[MACE-MPA-0 (machine-learned potential)] tetragonal AlAsO₄ (aluminum arsenate) (No. 82): shear modulus (Hill average) = 17.60 GPa, Young's modulus (Hill average) = 41.54 GPa, elastic constant C11 = 57.24 GPa, elastic constant C12 = -13.10 GPa, elastic constant C13 = 15.98 GPa, elastic constant C33 = 47.90 GPa
[SevenNet-l3i5 (machine-learned potential)] tetragonal LiZn₂GaSe₄ (No. 121): shear modulus (Hill average) = 18.01 GPa, Young's modulus (Hill average) = 47.47 GPa, elastic constant C11 = 57.27 GPa, elastic constant C12 = 34.59 GPa, elastic constant C13 = 37.11 GPa, elastic constant C33 = 59.84 GPa
[PET-OMat-S (machine-learned potential)] tetragonal Mg₂Ru₂P (No. 127): shear modulus (Hill average) = 51.49 GPa, Young's modulus (Hill average) = 136.3 GPa, elastic constant C11 = 241.3 GPa, elastic constant C12 = 177.7 GPa, elastic constant C13 = 53.00 GPa, elastic constant C33 = 173.3 GPa
[PET-OMat-S (machine-learned potential)] cubic TaRuCoZn (No. 216): shear modulus (Hill average) = 89.38 GPa, Young's modulus (Hill average) = 234.9 GPa, elastic constant C11 = 301.2 GPa, elastic constant C12 = 165.5 GPa, elastic constant C44 = 107.5 GPa, Poisson's ratio (Hill average) = 0.314
[GFN1-xTB (tight binding)] orthorhombic Ga₅As₄P (No. 44): shear modulus (Hill average) = 31.27 GPa, Young's modulus (Hill average) = 79.71 GPa, Poisson's ratio (Hill average) = 0.274, Vickers hardness (empirical estimate) = 4.722 GPa, longitudinal speed of sound in a polycrystal = 4.596 km/s, transverse speed of sound in a polycrystal = 2.563 km/s
[PET-MAD-S 1.6 (machine-learned potential)] tetragonal Hf₂MoPd (No. 123): shear modulus (Hill average) = 49.70 GPa, Young's modulus (Hill average) = 133.2 GPa, elastic constant C11 = 196.5 GPa, elastic constant C12 = 124.8 GPa, elastic constant C13 = 96.05 GPa, elastic constant C33 = 223.9 GPa
[HSEsol] monoclinic InGa₃P₂Sb₂ (No. 6): shear modulus (Hill average) = 37.94 GPa, Young's modulus (Hill average) = 95.67 GPa, Poisson's ratio (Hill average) = 0.261, Vickers hardness (empirical estimate) = 5.729 GPa, longitudinal speed of sound in a polycrystal = 4.731 km/s, transverse speed of sound in a polycrystal = 2.691 km/s
[SevenNet-0 (machine-learned potential)] tetragonal ScPt₂Cu (No. 139): shear modulus (Hill average) = 40.47 GPa, Young's modulus (Hill average) = 112.5 GPa, elastic constant C11 = 221.4 GPa, elastic constant C12 = 172.9 GPa, elastic constant C13 = 136.1 GPa, elastic constant C33 = 210.8 GPa
[MACE-MPA-0 (machine-learned potential)] orthorhombic Nb₂Ni₃ (No. 71): shear modulus (Hill average) = 63.63 GPa, Young's modulus (Hill average) = 171.9 GPa, Poisson's ratio (Hill average) = 0.351, longitudinal speed of sound in a polycrystal = 5.631 km/s, transverse speed of sound in a polycrystal = 2.700 km/s, elastic Debye temperature = 377.1 K [lab value: Nb2Ni3 (amorphous): Young's modulus = 125 GPa]
[PET-OMat-S (machine-learned potential)] tetragonal La₂ScAg (No. 99): shear modulus (Hill average) = 18.94 GPa, Young's modulus (Hill average) = 47.86 GPa, elastic constant C11 = 58.81 GPa, elastic constant C12 = 23.15 GPa, elastic constant C13 = 26.95 GPa, elastic constant C33 = 37.89 GPa
[DFT-PBEsol] triclinic AgAuCd₂Ga₂Te₆ (No. 1) (remark: doubtful: it relaxed to a cell whose proportions differ from the given one's by over 8%): shear modulus (Hill average) = 16.39 GPa, Young's modulus (Hill average) = 44.08 GPa, highest zone-centre vibration of the computed cell = 213.6 cm⁻¹, energy of mixing from AgCdGaTe3 and AuCdGaTe3 in the Cm structure = 0.439 meV/atom, Poisson's ratio (Hill average) = 0.345, longitudinal speed of sound in a polycrystal = 3.296 km/s
[EAM (force field)] orthorhombic Mo₃Al (No. 63): shear modulus (Hill average) = 77.57 GPa, Young's modulus (Hill average) = 202.4 GPa, Poisson's ratio (Hill average) = 0.304, longitudinal speed of sound in a polycrystal = 5.841 km/s, transverse speed of sound in a polycrystal = 3.097 km/s, elastic Debye temperature = 407.6 K
[PET-OMat-S (machine-learned potential)] VFe3O6 (R3) (remark: not the ground state): shear modulus (Hill average) = 59.38 GPa, Young's modulus (Hill average) = 160.4 GPa, energy of mixing from Fe2O3 and V2O3 in the R-3c structure = 0.468 meV/atom, Poisson's ratio (Hill average) = 0.351, longitudinal speed of sound in a polycrystal = 7.252 km/s, transverse speed of sound in a polycrystal = 3.477 km/s
[PET-OMAD-S (machine-learned potential)] tetragonal Na₂AlGaS₄ (No. 82): shear modulus (Hill average) = 13.55 GPa, Young's modulus (Hill average) = 35.95 GPa, elastic constant C11 = 77.35 GPa, elastic constant C12 = 28.35 GPa, elastic constant C13 = 29.66 GPa, elastic constant C33 = 29.17 GPa
[PET-OMat-S (machine-learned potential)] tetragonal CuIn₄AlS₈ (No. 111): shear modulus (Hill average) = 19.47 GPa, Young's modulus (Hill average) = 49.05 GPa, elastic constant C11 = 52.18 GPa, elastic constant C12 = 28.73 GPa, elastic constant C13 = 25.19 GPa, elastic constant C33 = 45.35 GPa
[MACE-MPA-0 (machine-learned potential)] BaPtSb2 (P2/m): shear modulus (Hill average) = 19.43 GPa, Young's modulus (Hill average) = 50.35 GPa, Poisson's ratio (Hill average) = 0.295, longitudinal speed of sound in a polycrystal = 2.938 km/s, transverse speed of sound in a polycrystal = 1.583 km/s, elastic Debye temperature = 167.8 K
[MACE-MPA-0+D3(BJ) (machine-learned potential)] rhombohedral As₂S₂Se (No. 160): shear modulus (Hill average) = 14.71 GPa, Young's modulus (Hill average) = 38.84 GPa, elastic constant C11 = 90.56 GPa, elastic constant C12 = 30.30 GPa, elastic constant C13 = 17.11 GPa, elastic constant C33 = 41.83 GPa
[PET-OMat-S (machine-learned potential)] AlFeB2O6 (R-3) (remark: not the ground state): shear modulus (Hill average) = 114.3 GPa, Young's modulus (Hill average) = 286.3 GPa, elastic constant C11 = 436.5 GPa, elastic constant C12 = 136.9 GPa, elastic constant C13 = 86.26 GPa, elastic constant C33 = 289.7 GPa
[PET-MAD-S 1.6 (machine-learned potential)] V4AlSnC2 (P-6m2): shear modulus (Hill average) = 107.6 GPa, Young's modulus (Hill average) = 260.7 GPa, elastic constant C11 = 281.6 GPa, elastic constant C12 = 72.07 GPa, elastic constant C13 = 90.59 GPa, elastic constant C33 = 289.8 GPa
[PET-OMat-S (machine-learned potential)] cubic ZnSn₂ (No. 225): shear modulus (Hill average) = 10.45 GPa, Young's modulus (Hill average) = 29.29 GPa, elastic constant C11 = 85.59 GPa, elastic constant C12 = 32.02 GPa, elastic constant C44 = 4.88 GPa, Poisson's ratio (Hill average) = 0.402
[MACE-MPA-0 (machine-learned potential)] trigonal AgIr₂Sn₂ (No. 164): shear modulus (Hill average) = 33.91 GPa, Young's modulus (Hill average) = 93.19 GPa, elastic constant C11 = 159.6 GPa, elastic constant C12 = 102.6 GPa, elastic constant C13 = 92.31 GPa, elastic constant C33 = 227.1 GPa
[DFT-PBEsol] Tl2Ga2AlN5 (R3m): shear modulus (Hill average) = 65.52 GPa, Young's modulus (Hill average) = 171.1 GPa, elastic constant C11 = 241.8 GPa, elastic constant C12 = 92.86 GPa, elastic constant C13 = 85.72 GPa, elastic constant C33 = 317.3 GPa
[SevenNet-l3i5 (machine-learned potential)] orthorhombic K₃RbCl₄F₄ (No. 38): shear modulus (Hill average) = 5.40 GPa, Young's modulus (Hill average) = 14.59 GPa, highest zone-centre vibration of the computed cell = 423.1 cm⁻¹, energy of mixing from RbClF and KClF in the I4/mmm structure = 2.913 meV/atom, Poisson's ratio (Hill average) = 0.351, longitudinal speed of sound in a polycrystal = 3.131 km/s
[PET-OMat-S (machine-learned potential)] hexagonal Sc₃Au₂Sn₃ (No. 189): shear modulus (Hill average) = 38.45 GPa, Young's modulus (Hill average) = 99.74 GPa, elastic constant C11 = 132.3 GPa, elastic constant C12 = 53.88 GPa, elastic constant C13 = 64.15 GPa, elastic constant C33 = 109.6 GPa